Computed values

With ωB97X-D3(BJ), we obtain for the transition state of the gas-phase silylation Ni(acac)2 + SiH2Cl2 → Ni(SiHCl2)(acac) + Hacac (triplet path; Hacac: acetylacetone (enol), acac: acetylacetonate) a Ni···O separation in the bond undergoing cleavage of 1.98 Å, a breaking-bond Ni-O MBO of 0.72, a H···Si separation in the bond undergoing cleavage of 1.86 Å, a breaking-bond H-Si MBO of 0.36, a d(Ni–Si) of the forming bond of 2.49 Å and a Mayer bond order (MBO) of the Ni–Si bond being formed of 0.55.